DFT results

compound	symmetry	method	bulk elastic modulus [GPa]
cubic CeRh$_{3}$	#221	r2SCAN	186